crystal  system  theory  remark  log10 of the site-normalized backward rate constant in s⁻¹ at unit coverages, 300 °C
splitting of Si$_{3}$H$_{8}$* into SiH$_{3}$SiH$_{2}$* and SiH$_{3}$* on the silicon-terminated (110) face of Mo$_{3}$Si already carrying 5.9 adsorbed iodine atoms per square nanometer  supercell area of 1.35 nm²  harmonic transition-state theory on r2SCAN+rVV10//rev-vdW-DF2  the same calculation in rev-vdW-DF2 missed its lab check on clean surfaces' barriers; an adsorbed state may be short-lived; the layer rearranges into a higher form than its reference, and a lower one may exist; no saddle, and the path may rise further  1.4
SiBr$_{2}$N(CH$_{3}$)$_{2}$* → N(CH$_{3}$)$_{2}$* + SiBr$_{2}$* on the Si-terminated HfSi(210) surface (b < c < a)  -  harmonic transition-state theory on RPBE//rev-vdW-DF2  the barrier may be far too high, as the path may not begin at the reactant's lowest pose  -1.1